Simulation summary

Y3Ir2Cu2Si4 [Immm] / r2SCAN / abs. cross section per particle volume (small sphere in water, 400–700 nm): 18 μm²/μm³ / abs. cross section per particle volume (small sphere in water, 700–1350 nm): 7.4 μm²/μm³
MgHfZn4 [P6/mmm] / r2SCAN / abs. cross section per particle volume (small sphere in water, 400–700 nm): 14 μm²/μm³ / abs. cross section per particle volume (small sphere in water, 700–1350 nm): 7.5 μm²/μm³
Zr3TcZn2 [P4/mmm] / r2SCAN / abs. cross section per particle volume (small sphere in water, 400–700 nm): 11 μm²/μm³ / abs. cross section per particle volume (small sphere in water, 700–1350 nm): 4.4 μm²/μm³
ScIr2Zn [P4/mmm] / r2SCAN / abs. cross section per particle volume (small sphere in water, 400–700 nm): 14 μm²/μm³ / abs. cross section per particle volume (small sphere in water, 700–1350 nm): 3.8 μm²/μm³
BaPt4Sn2 [I4/mcm] / r2SCAN / abs. cross section per particle volume (small sphere in water, 400–700 nm): 19 μm²/μm³ / abs. cross section per particle volume (small sphere in water, 700–1350 nm): 7.7 μm²/μm³
LaSnOSe2 [P4/nmm] / r2SCAN+rVV10 / abs. cross section per particle volume (small sphere in water, 400–700 nm): 12 μm²/μm³ / abs. cross section per particle volume (small sphere in water, 700–1350 nm): 13 μm²/μm³
BaRuZnGa2 [P4/mmm] / r2SCAN / abs. cross section per particle volume (small sphere in water, 400–700 nm): 9.6 μm²/μm³ / abs. cross section per particle volume (small sphere in water, 700–1350 nm): 2.4 μm²/μm³
LaAg2Al [P6_3/mmc] / r2SCAN / abs. cross section per particle volume (small sphere in water, 400–700 nm): 27 μm²/μm³ / abs. cross section per particle volume (small sphere in water, 700–1350 nm): 7.3 μm²/μm³